Relaxed structures from a DFT study of these cases:
- tetrakis(ethylmethylamido)hafnium adsorbed on amorphous SiO2 with 4.1 Si-CH3 per nm²
- the reaction Hf(NEtMe)4 → Hf(NEtMe)3* + NEtMe* (opening one of the surface's Si-O bonds; Hf(NEtMe)4 = tetrakis(ethylmethylamido)hafnium) on amorphous SiO2 with 4.1 Si-CH3 per nm²

They can include metastable forms and reference structures, such as a clean host or a free molecule. Learned potentials proposed many of the starting structures, and made any amorphous part.

A slab (C6H24O54Si29), relaxed in r2SCAN+rVV10 with the first 34 atoms held:
113
Lattice="12.0481 0 0 -0.1842 12.0409 0 0 0 35" pbc="T T F"
H 6.495 8.504 6
H 1.397 2.37 6.221
H 5.891 4.253 6.189
H 11.44 11.547 6.236
O 0.269 11.59 6.618
O 0.771 2.226 6.933
O 8.161 3.645 7.092
H 10.634 4.226 7.212
Si 6.606 3.958 7.436
Si 6.571 8.685 7.449
Si 0.771 0.764 7.654
O 7.192 10.182 7.744
H 2.94 4.14 7.884
Si 9.444 3.98 8.027
O 5.941 2.668 8.148
O 7.549 7.546 8.092
O 5.076 8.57 8.086
O 2.237 0.405 8.21
O 6.488 5.182 8.481
O 9.145 0.083 8.704
O 11.695 0.874 8.784
O 9.067 5.368 8.81
O 3.884 10.753 8.875
O 9.703 2.679 8.951
Si 7.654 6.183 8.968
Si 7.948 10.878 9
Si 3.326 0.06 9.346
Si 10.2 1.178 9.301
Si 4.285 9.267 9.312
O 8.806 9.659 9.647
O 2.968 8.441 9.835
O 6.863 11.426 10.101
O 5.329 9.28 10.562
O 2.308 11.819 10.685
Si 2.997 4.306 9.335
O 2.99 5.9 9.479
O 4.468 1.165 9.658
Si 5.356 2.518 9.666
O 4.366 3.745 9.985
O 1.779 3.631 10.171
O 7.331 6.455 10.527
Si 2.85 7.031 10.595
O 6.513 2.622 10.812
O 10.332 1.086 10.901
Si 9.224 9.487 11.204
O 1.421 6.818 11.337
O 10.702 10.051 11.441
O 11.708 3.271 11.58
O 4.148 7.028 11.583
Si 1.279 3.34 11.687
O 9.046 7.975 11.715
Si 7.104 11.454 11.711
O 9.015 3.142 11.82
Si 10.439 2.335 11.932
Si 4.983 8.397 11.916
Si 7.57 2.407 12.025
Si 7.707 7.088 11.963
Si 2.027 0.32 12.132
O 7.921 0.839 12.066
O 8.204 10.356 12.093
O 1.975 1.955 12.214
O 0.34 11.86 12.358
O 6.426 7.959 12.512
O 1.651 4.597 12.682
O 5.882 11.218 12.742
Si 1.166 6.159 12.805
O 3.969 9.247 12.848
Si 11.456 10.615 12.752
O 8.069 5.991 13.069
O 0.331 9.364 13.199
O 2.796 11.664 13.247
O 10.735 1.777 13.407
O 11.715 6.21 13.437
O 7.047 2.724 13.533
O 1.95 7.204 13.796
Si 3.384 10.306 13.932
O 10.412 11.202 13.866
H 10.39 4.312 14.184
H 8.91 3.448 14.302
Si 1.161 8.552 14.327
Si 5.997 11.185 14.403
Si 10.317 0.661 14.505
Si 8.566 5.845 14.625
H 7.121 9.073 14.7
H 8.32 10.353 14.709
C 9.468 4.243 14.762
O 6.208 0.667 14.924
O 8.756 0.978 14.851
Si 7.341 1.809 14.89
O 2.268 9.583 14.864
O 4.568 10.654 14.946
Si 11.322 6.649 15
O 9.729 6.956 15.005
C 7.32 10.089 15.042
H 6.287 5.442 15.436
O 0.06 8.041 15.389
H 6.73 7.139 15.581
C 7.097 6.12 15.711
H 0.353 0.723 15.787
H 9.725 3.968 15.783
H -0.031 4.392 15.807
C 11.339 0.831 16.022
H 7.293 10.095 16.135
C 11.959 5.4 16.214
H 11.191 1.805 16.492
C 7.099 2.749 16.452
H 6.079 3.136 16.471
H 0.916 5.704 16.51
H 7.78 3.571 16.639
H 11.081 0.059 16.75
H 7.325 5.981 16.769
H 11.349 5.369 17.119
H 7.186 2.031 17.27

A slab (C6H24O54Si29), relaxed in r2SCAN+rVV10 with the first 34 atoms held:
113
Lattice="12.0481 0 0 -0.1842 12.0409 0 0 0 35" pbc="T T F"
H 6.495 8.504 6
H 1.397 2.37 6.221
H 5.891 4.253 6.189
H 11.44 11.547 6.236
O 0.269 11.59 6.618
O 0.771 2.226 6.933
O 8.161 3.645 7.092
H 10.634 4.226 7.212
Si 6.606 3.958 7.436
Si 6.571 8.685 7.449
Si 0.771 0.764 7.654
O 7.192 10.182 7.744
H 2.94 4.14 7.884
Si 9.444 3.98 8.027
O 5.941 2.668 8.148
O 7.549 7.546 8.092
O 5.076 8.57 8.086
O 2.237 0.405 8.21
O 6.488 5.182 8.481
O 9.145 0.083 8.704
O 11.695 0.874 8.784
O 9.067 5.368 8.81
O 3.884 10.753 8.875
O 9.703 2.679 8.951
Si 7.654 6.183 8.968
Si 7.948 10.878 9
Si 3.326 0.06 9.346
Si 10.2 1.178 9.301
Si 4.285 9.267 9.312
O 8.806 9.659 9.647
O 2.968 8.441 9.835
O 6.863 11.426 10.101
O 5.329 9.28 10.562
O 2.308 11.819 10.685
Si 2.996 4.305 9.335
O 2.987 5.899 9.478
O 4.468 1.165 9.659
Si 5.355 2.519 9.666
O 4.366 3.746 9.985
O 1.779 3.628 10.17
O 7.332 6.454 10.528
Si 2.849 7.03 10.593
O 6.513 2.623 10.813
O 10.333 1.086 10.901
Si 9.224 9.486 11.204
O 1.421 6.816 11.338
O 10.702 10.05 11.441
O 11.709 3.271 11.581
O 4.148 7.028 11.579
Si 1.28 3.339 11.687
O 9.045 7.975 11.716
Si 7.104 11.454 11.711
O 9.016 3.141 11.821
Si 10.44 2.335 11.932
Si 4.982 8.396 11.915
Si 7.57 2.407 12.025
Si 7.707 7.087 11.964
Si 2.029 0.319 12.132
O 7.92 0.839 12.067
O 8.204 10.357 12.093
O 1.975 1.954 12.215
O 0.342 11.857 12.36
O 6.424 7.957 12.513
O 1.656 4.595 12.682
O 5.883 11.216 12.742
Si 1.171 6.157 12.806
O 3.969 9.245 12.847
Si 11.457 10.612 12.753
O 8.067 5.992 13.073
O 0.329 9.36 13.199
O 2.799 11.664 13.247
O 10.735 1.776 13.407
O 11.722 6.203 13.444
O 7.049 2.724 13.535
O 1.953 7.204 13.797
Si 3.385 10.305 13.931
O 10.414 11.2 13.867
H 10.393 4.307 14.182
H 8.908 3.448 14.308
Si 1.164 8.551 14.326
Si 5.998 11.184 14.404
Si 10.318 0.659 14.505
Si 8.571 5.847 14.627
H 7.126 9.073 14.691
H 8.322 10.356 14.717
C 9.472 4.243 14.762
O 6.209 0.666 14.924
O 8.757 0.975 14.85
Si 7.343 1.808 14.891
O 2.269 9.584 14.864
O 4.57 10.651 14.945
Si 11.328 6.648 15.004
O 9.735 6.958 15.002
C 7.321 10.087 15.042
O 0.066 8.039 15.392
H 6.315 5.414 15.49
H 6.72 7.125 15.578
C 7.114 6.118 15.727
H 0.355 0.751 15.785
H 9.73 3.971 15.784
H -0.062 4.388 15.843
C 11.34 0.831 16.023
H 7.286 10.084 16.134
C 11.956 5.406 16.227
H 11.17 1.794 16.508
C 7.105 2.744 16.456
H 6.081 3.122 16.486
H 0.923 5.695 16.503
H 7.783 3.569 16.64
H 11.1 0.043 16.739
H 7.367 6.013 16.783
H 11.36 5.408 17.142
H 7.206 2.025 17.273

A slab (C18H56HfN4O54Si29), relaxed in r2SCAN+rVV10 with the first 34 atoms held:
162
Lattice="12.0481 0 0 -0.1842 12.0409 0 0 0 35" pbc="T T F"
H 6.495 8.504 6
H 1.397 2.37 6.221
H 5.891 4.253 6.189
H 11.44 11.547 6.236
O 0.269 11.59 6.618
O 0.771 2.226 6.933
O 8.161 3.645 7.092
H 10.634 4.226 7.212
Si 6.606 3.958 7.436
Si 6.571 8.685 7.449
Si 0.771 0.764 7.654
O 7.192 10.182 7.744
H 2.94 4.14 7.884
Si 9.444 3.98 8.027
O 5.941 2.668 8.148
O 7.549 7.546 8.092
O 5.076 8.57 8.086
O 2.237 0.405 8.21
O 6.488 5.182 8.481
O 9.145 0.083 8.704
O 11.695 0.874 8.784
O 9.067 5.368 8.81
O 3.884 10.753 8.875
O 9.703 2.679 8.951
Si 7.654 6.183 8.968
Si 7.948 10.878 9
Si 3.326 0.06 9.346
Si 10.2 1.178 9.301
Si 4.285 9.267 9.312
O 8.806 9.659 9.647
O 2.968 8.441 9.835
O 6.863 11.426 10.101
O 5.329 9.28 10.562
O 2.308 11.819 10.685
Si 2.961 4.302 9.346
O 2.849 5.885 9.573
O 4.462 1.181 9.671
Si 5.344 2.545 9.658
O 4.356 3.777 9.969
O 1.785 3.532 10.163
O 7.37 6.377 10.558
Si 2.812 7.056 10.662
O 6.536 2.719 10.756
O 10.351 1.064 10.89
Si 9.287 9.502 11.179
O 1.428 6.906 11.513
O 10.786 9.995 11.477
O 11.732 3.266 11.622
O 4.158 7.033 11.589
O 9.077 7.975 11.609
Si 1.302 3.316 11.698
Si 7.151 11.489 11.722
O 9.084 3.164 11.792
Si 10.471 2.307 11.922
Si 5.033 8.38 11.903
O 7.874 0.924 11.998
Si 7.6 2.503 11.957
Si 7.772 7.08 11.957
O 8.309 10.436 12.052
Si 2.066 0.278 12.157
O 1.919 1.904 12.253
O 6.482 7.957 12.474
O 1.743 4.593 12.642
O 0.491 11.624 12.554
Si 1.121 6.109 12.915
O 4.09 9.252 12.865
Si 11.443 10.493 12.876
O 6.061 11.198 12.892
O 8.187 6.167 13.227
O 3.005 11.742 13.168
O 10.771 1.61 13.331
O 7.091 2.93 13.438
O 11.659 5.837 13.463
O 0.05 9.155 13.511
H 9.953 8.514 13.917
Si 3.476 10.353 13.867
O 10.347 11.159 13.881
O 1.739 7.134 14.036
H 8.369 9.299 13.99
H 9.59 3.528 14.374
Si 10.186 0.611 14.462
C 9.032 8.607 14.489
Si 5.982 11.409 14.54
O 8.615 1.018 14.64
Si 1.115 8.552 14.586
Si 8.494 6.878 14.71
O 2.291 9.657 14.677
O 6.05 0.963 14.824
Si 7.302 1.995 14.773
H 11.18 2.944 14.93
H 1.272 3.924 14.979
Si 11.111 5.373 14.962
O 4.574 10.739 14.968
C 10.419 3.697 15.055
O 9.841 6.273 15.416
H 6.202 7.284 15.412
H 9.321 9.013 15.458
H 8.197 10.8 15.616
H 3.104 5.429 15.692
H 6.614 5.602 15.699
C 6.996 6.62 15.768
C 7.137 10.642 15.755
H 1.391 11.838 15.83
H 6.943 9.574 15.855
C 1.284 4.301 16.007
C 10.951 0.718 16.136
H 11.961 1.126 16.101
H 10.052 3.639 16.083
N 0.33 5.406 16.126
O 0.496 8.515 16.058
H 3.244 0.23 16.151
C 7.275 2.989 16.319
H 3.35 3.767 16.256
H 7.92 3.863 16.301
C 2.721 4.655 16.358
H 6.251 3.321 16.507
C 2.263 0.109 16.62
H 0.955 3.461 16.645
H 10.831 11.763 16.586
H 6.84 11.116 16.698
H 10.364 1.353 16.8
H 7.192 6.852 16.817
H 2.816 7.426 16.869
H 1.939 1.102 16.977
H 7.574 2.357 17.16
H 3.621 8.948 17.31
H 2.808 5.009 17.387
C 0.027 5.733 17.506
H 4.467 7.413 17.469
H 10.404 8.343 17.542
H 4.835 0.354 17.615
H 11.233 6.421 17.552
C 3.496 7.896 17.585
Hf 0.885 9.546 17.737
N 2.09 11.186 17.704
H 9.202 9.611 17.781
H 0.871 6.218 18.006
H 4.809 10.686 18.023
H 11.811 4.833 18.087
C 10.072 9.117 18.24
C 4.464 11.653 18.394
N 11.136 10.074 18.515
H 0.256 0.602 18.835
C 2.986 11.589 18.78
H 9.803 11.656 18.843
C 2.978 7.74 19.007
H 2.86 0.537 19.16
H 2.882 6.666 19.243
N 1.701 8.404 19.205
H 9.723 8.622 19.158
H 5.067 11.924 19.264
C 10.642 11.15 19.351
H 2.865 10.884 19.609
C 11.885 0.126 19.723
H 3.721 8.138 19.719
H 10.21 10.72 20.271
H 0.474 11.696 20.268
H 11.455 0.9 20.362
C 1.155 8.131 20.517
H 0.201 8.644 20.649
H 0.989 7.053 20.669
H 1.835 8.467 21.315

A slab (C18H56HfN4O54Si29), relaxed in r2SCAN+rVV10 with the first 34 atoms held:
162
Lattice="12.0481 0 0 -0.1842 12.0409 0 0 0 35" pbc="T T F"
H 6.495 8.504 6
H 1.397 2.37 6.221
H 5.891 4.253 6.189
H 11.44 11.547 6.236
O 0.269 11.591 6.618
O 0.771 2.226 6.933
O 8.161 3.645 7.092
H 10.633 4.226 7.212
Si 6.606 3.958 7.436
Si 6.571 8.685 7.449
Si 0.771 0.764 7.654
O 7.192 10.182 7.743
H 2.94 4.14 7.884
Si 9.444 3.98 8.027
O 5.941 2.668 8.147
O 7.549 7.546 8.092
O 5.076 8.57 8.086
O 2.237 0.405 8.21
O 6.488 5.182 8.481
O 9.145 0.083 8.704
O 11.695 0.874 8.784
O 9.067 5.368 8.81
O 3.884 10.753 8.875
O 9.703 2.679 8.951
Si 7.654 6.183 8.968
Si 7.948 10.878 9.001
Si 3.326 0.06 9.346
Si 10.2 1.178 9.301
Si 4.285 9.267 9.312
O 8.806 9.659 9.647
O 2.968 8.441 9.835
O 6.863 11.426 10.101
O 5.329 9.28 10.562
O 2.308 11.819 10.685
Si 2.996 4.304 9.334
O 2.988 5.899 9.475
O 4.467 1.165 9.657
Si 5.354 2.518 9.665
O 4.366 3.746 9.984
O 1.78 3.625 10.169
O 7.335 6.451 10.531
Si 2.85 7.029 10.59
O 6.508 2.616 10.815
O 10.332 1.09 10.9
Si 9.225 9.488 11.205
O 1.42 6.814 11.331
O 10.699 10.058 11.458
O 11.705 3.28 11.574
O 4.148 7.025 11.577
Si 1.277 3.339 11.684
O 9.046 7.976 11.714
Si 7.104 11.454 11.71
O 9.004 3.148 11.811
Si 10.431 2.346 11.921
Si 4.981 8.395 11.913
Si 7.565 2.404 12.026
Si 7.708 7.09 11.966
Si 2.031 0.316 12.135
O 7.924 0.837 12.068
O 8.201 10.354 12.093
O 1.965 1.952 12.215
O 0.351 11.842 12.379
O 6.423 7.959 12.511
O 1.659 4.594 12.677
O 5.881 11.215 12.737
Si 1.175 6.157 12.8
O 3.962 9.243 12.841
Si 11.448 10.612 12.777
O 8.07 6.007 13.087
O 0.292 9.347 13.241
O 2.813 11.67 13.248
O 10.719 1.789 13.394
O 11.728 6.199 13.44
O 7.04 2.715 13.536
O 1.962 7.208 13.783
Si 3.388 10.304 13.928
O 10.413 11.219 13.889
H 10.373 4.302 14.183
H 8.877 3.465 14.285
Si 1.166 8.54 14.341
Si 6.01 11.172 14.396
Si 10.316 0.687 14.51
Si 8.571 5.856 14.642
H 7.157 9.068 14.674
H 8.342 10.363 14.675
C 9.451 4.24 14.76
O 6.212 0.651 14.927
O 8.756 0.989 14.87
Si 7.333 1.806 14.898
O 2.262 9.594 14.859
O 4.584 10.628 14.938
Si 11.342 6.616 15.009
O 9.753 6.949 15.021
C 7.349 10.085 15.017
O 0.101 7.988 15.42
H 6.292 5.486 15.484
H 6.77 7.173 15.643
H 0.38 0.812 15.708
H 0.003 4.34 15.728
C 7.121 6.144 15.749
H 9.702 3.942 15.776
C 11.378 0.939 15.983
H 2.751 1.379 15.999
H 7.337 10.089 16.109
C 11.96 5.322 16.189
H 3.475 7.512 16.195
H 11.255 1.951 16.378
H 6.06 3.17 16.444
C 7.068 2.75 16.454
H 0.901 5.623 16.538
H 4.057 0.358 16.598
H 10.842 9.899 16.633
H 7.771 3.548 16.665
H 5.322 8.836 16.729
H 11.155 0.232 16.781
H 7.366 5.988 16.801
C 3.252 1.025 16.904
H 11.321 5.225 17.069
H 7.107 2.027 17.274
H 2.104 7.392 17.3
C 3.192 7.482 17.258
H 1.591 11.547 17.252
H 3.689 1.896 17.396
C 10.329 9.841 17.594
H 9.494 10.547 17.591
H 3.63 6.562 17.681
H 9.906 8.837 17.676
C 2.267 0.312 17.826
C 5.069 8.837 17.8
H 5.209 10.994 17.931
N 3.639 8.668 17.961
H 1.459 1.013 18.102
H 11.663 7.405 18.225
H 5.594 7.965 18.233
C 5.605 10.109 18.435
H 6.696 10.131 18.38
H 11.62 11.189 18.677
N 0.395 9.293 18.833
C 11.277 10.15 18.752
N 2.668 11.766 19.02
C 0.058 7.908 19.095
Hf 2.366 9.762 19.135
H 0.953 7.336 19.372
H 4.435 1.078 19.452
H 5.332 10.177 19.493
H 10.703 10.087 19.695
C 3.514 0.666 19.889
H 11.396 7.815 19.934
H 2.862 1.519 20.136
H 4.531 8.023 20.446
H 3.791 0.173 20.824
N 2.911 9.228 21.035
C 4.036 8.37 21.354
H 1.22 11.366 21.394
H 0.235 9.9 21.479
H 3.717 7.482 21.921
H 4.784 8.891 21.973
C 0.996 10.483 22.001
C 2.243 9.652 22.253
H 1.97 8.77 22.856
H 2.946 10.231 22.876
H 0.573 10.829 22.945
